{"formula": "amorphous-phase InGaZnO4", "case": "H atom (of a hydroxyl; nearest O at 0.971 and 1.97 Å; its O has Zn at 2.07 Å (which has 5 O), In at 2.30 Å (5 O)) at interstitial H (charge -1; as a hydroxyl; nearest metals Zn at 2.4 Å, Ga at 2.4 Å, Zn at 2.5 Å, In at 2.7 Å and In at 2.8 Å)", "xc": "LAK on r2SCAN geometries", "remark": "such values missed their lab check, which had only other elements; a learned potential made the glass; metals trap two of the electrons, and in HSE06 such forms are almost never as stable as charge +1", "quadrupole coupling C_Q of ²H [MHz]": 0.275, "field-gradient asymmetry η": 0.04}
{"formula": "a-InGaZnO (In:Ga:Zn = 1:3:2)", "case": "H atom (neighbours Ga at 1.71 Å (which has 4 O), Zn at 1.72 Å (3 O); nearest O at 2.65 and 2.73 Å) at an O vacancy holding one H (charge +1; as H on metal; the missing O was bonded to 1 In, 1 Ga and 1 Zn; nearest metals Zn at 1.7 Å, Ga at 2.0 Å, In at 2.6 Å, Ga at 3.1 Å and Ga at 3.2 Å)", "xc": "LAK on r2SCAN geometries", "remark": "such values missed their lab check, which had only other elements; a learned potential made the glass", "quadrupole coupling C_Q of ²H [MHz]": 0.068, "field-gradient asymmetry η": 0.32}
{"formula": "a-InGaZnO (In:Ga:Zn = 5:1:3)", "case": "H atom (neighbours Zn at 1.71 Å (which has 3 O), In at 1.90 Å (5 O); nearest O at 2.58 and 2.63 Å) at interstitial H (charge -1; as H on metal; nearest metals Zn at 1.7 Å, In at 1.9 Å, In at 2.9 Å, Zn at 3.1 Å and In at 3.5 Å)", "xc": "r2SCAN", "remark": "such values missed their lab check, which had only other elements; a learned potential made the glass; usually not the lowest form at this charge; includes a lasting rearrangement of the glass", "quadrupole coupling C_Q of ²H [MHz]": 0.053, "field-gradient asymmetry η": 0.43}
{"formula": "a-InGaZnO (In:Ga:Zn = 2:1:1)", "case": "H atom (neighbours Zn at 1.54 Å (which has 3 O), Ga at 2.05 Å (5 O); nearest O at 2.33 and 2.46 Å) at interstitial H (charge -1; as H on metal; nearest metals Zn at 1.5 Å, Ga at 2.1 Å, In at 2.6 Å, In at 3.2 Å and Ga at 3.5 Å)", "xc": "LAK on r2SCAN geometries", "remark": "such values missed their lab check, which had only other elements; a learned potential made the glass; usually not the lowest form at this charge", "quadrupole coupling C_Q of ²H [MHz]": 0.078, "field-gradient asymmetry η": 0.27}
{"formula": "a-InGaZnO (In:Ga:Zn = 5:1:6)", "case": "H atom (neighbours In at 1.87 Å (which has 5 O), In at 2.09 Å (5 O); nearest O at 2.67 and 2.72 Å) at an O vacancy holding two H (charge +2; as one H on metal and a hydroxyl; the missing O was bonded to 3 In; nearest metals In at 2.0 Å, In at 2.3 Å, In at 2.6 Å, In at 2.9 Å and In at 3.3 Å)", "xc": "LAK on r2SCAN geometries", "remark": "such values missed their lab check, which had only other elements; a learned potential made the glass", "quadrupole coupling C_Q of ²H [MHz]": 0.055, "field-gradient asymmetry η": 0.15}
{"formula": "a-InGaZnO (In:Ga:Zn = 4:2:3)", "case": "H atom (neighbours In at 1.89 Å (which has 4 O), In at 2.00 Å (5 O); nearest O at 2.77 and 2.77 Å) at an O vacancy holding one H (charge +1; as H on metal; the missing O was bonded to 2 In and 2 Zn; nearest metals In at 2.0 Å, Zn at 2.2 Å, In at 2.3 Å, Zn at 2.6 Å and In at 3.4 Å)", "xc": "r2SCAN", "remark": "such values missed their lab check, which had only other elements; a learned potential made the glass", "quadrupole coupling C_Q of ²H [MHz]": 0.035, "field-gradient asymmetry η": 0.84}
{"formula": "a-InGaZnO (In:Ga:Zn = 1:3:6)", "case": "H atom (of a hydroxyl; nearest O at 0.976 and 2.00 Å; its O has Zn at 1.95 Å (which has 4 O), Zn at 2.00 Å (4 O), Zn at 2.33 Å (5 O)) at interstitial H (charge -1; as a hydroxyl; nearest metals Zn at 2.3 Å, Zn at 2.4 Å, Ga at 2.4 Å, Zn at 2.7 Å and Zn at 2.9 Å)", "xc": "r2SCAN", "remark": "such values missed their lab check, which had only other elements; a learned potential made the glass; metals trap two of the electrons, and in HSE06 such forms are almost never as stable as charge +1", "quadrupole coupling C_Q of ²H [MHz]": 0.259, "field-gradient asymmetry η": 0.04}